DFT results

Within DFT (r2SCAN), FeVW6Se16 (Amm2) is found to have an incompressibility of 34 GPa.
Within DFT (r2SCAN), Zr₂Co₂Ga₃Al₇ (Pmm2) is found to have a ρ of 5.23 g/cm3, an energy relative to the most stable decomposition products of 15 meV/atom, a cohesive energy of the solid of 4.38 eV per atom and a DOS at the Fermi level of 0.29 per eV per atom.
Within r²SCAN+rVV10, Li₄Ge (I4/m) is found to have a heat of formation of -0.32 eV per atom.
Ca₂Al₆O₁₁ (P4₂/mnm) was studied in hybrid DFT (HSE06), where its calculated VBM–CBM gap equals 6.54 eV.
LuY₂In₃O₉ (P6₃cm) was studied in hybrid DFT (HSE06), where its magnetic moment equals 0.00 Bohr magnetons per atom.
Ti3NbN5 (Cmcm) was studied in DFT-PBEsol, where its rigidity modulus equals 172 GPa and its tensile modulus equals 424 GPa.
Within DFT-PBEsol, the (411) surface of Nb₄Ge₃ (I4̄3d) is found to have a surface formation energy of 2.03 J/m^2.
Zn₂GeTe₄ (I4̄2m) was studied in r²SCAN+rVV10, where its incompressibility equals 35 GPa.